Calculations on an O atom (bonded to 1 In and 3 Zn; 3.22 Å from the defect) at an O vacancy holding one H (charge +1; as H on metal; the missing O was bonded to 4 Zn; nearest metals Zn at 1.8 Å, Zn at 1.8 Å, Zn at 2.0 Å, Zn at 2.4 Å and Zn at 3.1 Å) in amorphous In-Zn oxide (In:Zn = 1:2) with HSE06 on r²SCAN geometries (remark: such values missed their lab check; a learned potential made the glass) yield a nuclear quadrupole coupling constant C_Q of ¹⁷O of 3.50 MHz.
Calculations on the (Mn_Ga + H_i) complex in gallium nitride (charge 0, spin 5/2, about C3v symmetry, nucleus: Ga with 4 N at 1.93 to 2.00 Å, 2.73 Å from the atom with the most spin, mean of 3 alike) with PBEsol on HSE06 geometries yield a nuclear quadrupole coupling constant (NQCC) of gallium-69 of 11.2 MHz and a N↑ − N↓ in the atom's Voronoi cell of 0.011 electrons.
With RPBE on r²SCAN geometries, we obtain for Be migration by the vacancy mechanism in TiN (Fm-3m) (on N's site, paired with a vacancy of N) (remark: not checked against measurements; activation energies built on it missed their lab check) an Em (3D) of 2.03 eV and a highest saddle-point energy for solute jumps, relative to the most stable solute–vacancy pair of 1.99 eV.
Calculations on an H atom (of a hydroxyl; nearest O at 0.969 and 2.36 Å; its O has Ga at 2.02 Å (which has 5 O), In at 2.17 Å (6 O), Zn at 2.23 Å (4 O)) at interstitial H (charge -1; as a hydroxyl; nearest metals Ga at 2.5 Å, Zn at 2.7 Å, In at 2.7 Å, Ga at 3.0 Å and In at 3.0 Å) in amorphous InGaZnO_x (In/Ga/Zn molar ratio 1/4/1) with r2SCAN (remark: such values missed their lab check, which had only other elements; a learned potential made the glass; it may ionize in a larger cell; metals trap two of the electrons, and in HSE06 such forms are almost never as stable as charge +1; includes a lasting rearrangement of the glass) yield a C_Q (e²qQ/h) of ²H of 0.289 MHz and a ηQ of 0.01.
Calculations on the band of the Si-Cl stretch of Cl bonded to Si (one mode per cell) at the reacting site after the step O-SiMe3* + SiH2Cl2 → O-SiH2Cl* + SiMe3Cl (earlier: SiMe3(NMe2) binds at O-H and loses NMe2 as HNMe2) on α-cristobalite SiO2(101) surface with 4.9 single silanol groups per nm² (1.6 nm² cell) with PBEsol (remark: not checked against measurements; the product may have lower forms; rough, from few k-points) yield an absolute IR intensity A per cell (E ∥ surface, both directions summed) of 120 km/mol.
Calculations on Ru24Ta36C40 (amorphous) (melt-quenched) with PBEsol (remark: some light atoms bonded to each other; one sample is partly crystalline; a learned potential made the glass) yield a minimum Ru–Ru interatomic distance of 2.48 Å, a separation of the closest Ru–Ta pair of 2.45 Å, a separation of the closest Ru–C pair of 1.91 Å, a minimum Ta–Ta interatomic distance of 2.73 Å, a separation of the closest Ta–C pair of 2.04 Å and a minimum C–C interatomic distance of 1.41 Å.
Calculations on an F atom (bonded to Si of the surface) of reacted hexafluorobutadiene (split into C4F5 (on Si) and F (on Si)) on F-covered Si(100)-p(2×1) with all dimers doubly occupied (one F per dimer Si) (coverage 0.85 per nm²) with r²SCAN ΔSCF on r²SCAN+rVV10 geometries (remark: not checked against measurements; other products may be lower) yield a shift in F 1s binding energy relative to F–C in gaseous C4F6 at 1.35 Å bond length of -1.39 eV, an initial-state part of the F 1s shift (relative to F bonded to C in gaseous C4F6, F-C 1.35 Å) of 0.51 eV and a final-state (screening) part of the F 1s shift (relative to F bonded to C in gaseous C4F6, F-C 1.35 Å) of -1.90 eV.
With r²SCAN+rVV10//rev-vdW-DF2, we obtain for the reaction AlH2(acac)* → AlH(acac)* + H* on Pt(111) (acac: acetylacetonate) (remark: the same calculation in rev-vdW-DF2 missed its lab check; the saddle is mainly another motion than the bond's breaking) an activation barrier relative to the adsorbed reactant of 0.04 eV and a TS energy vs. gas-phase reactant of -0.58 eV.
Calculations on the (O_As + H_i) complex in gallium arsenide (net spin 1 μB at charge +1 and 0 μB at charge 0, in a metastable form at charge 0) with HISS (remark: one charge is never the lowest (negative U); it has rearranged away from the named sites; from an extrapolated curve; such values missed their lab check) yield an E(q = +1, Req of q = 0) − E(q = +1, Req of q = +1) of 1.02 eV.
With r²SCAN ΔSCF on HSE06 geometries, we obtain for an O atom (bonded to 1 H at 1.00 Å and 1 Si at 1.59 Å with an angle of 117°; 3.3 Å from the defect's centre; 4.0 Å into the amorphous SiO2 from the interface) at a Si dangling bond (backed by three O) with added S (charge -1; 2.9 Å into the amorphous SiO2 from the interface) in a stack of SiO2 on Si(001) (remark: atoms' shifts narrowly missed their lab check; one small model of the interface) an O 1s BE shift (reference: mean peak position inside the amorphous SiO2, defect absent) of -1.79 eV.
Calculations on an O atom (bonded to 3 Ga; 3.58 Å from the defect) at an O vacancy with one H 4.0 Å away (charge -1; as H on metal; the missing O was bonded to 2 In and 2 Zn; the metals nearest to the vacant site are In at 1.3 Å, In at 1.7 Å, In at 2.8 Å, Zn at 3.8 Å and Ga at 3.8 Å) in amorphous InGaZnO_x (In/Ga/Zn molar ratio 3/1/2) with HSE06 on r²SCAN geometries (remark: such values missed their lab check; a learned potential made the glass; metals trap two of the electrons, and in HSE06 such forms are almost never as stable as charge +1) yield a nuclear quadrupole coupling constant C_Q of ¹⁷O of 6.07 MHz.
With r²SCAN ΔSCF, we obtain for a Zn atom (neighbours O at 1.90, 1.94, 2.03 and 2.18 Å; nearest metal In at 2.77 Å; 2.93 Å from the defect) at interstitial H (charge +1; as a hydroxyl; nearest metals Zn at 2.5 Å, Zn at 2.5 Å, Zn at 2.5 Å, In at 2.7 Å and In at 2.8 Å) in amorphous indium-zinc oxide (1:1 In:Zn) (remark: not checked against measurements; a learned potential made the glass; includes a lasting rearrangement of the glass; without the cell's charged background, about 0.2 eV higher per unit of positive charge) a Zn 2p BE shift vs. mean Zn BE of the defect-free film of 0.87 eV.